Calculated properties

Calculations on InScLaBaKN4 [P4/nmm] with r²SCAN yield a volume of 20 Å³/atom.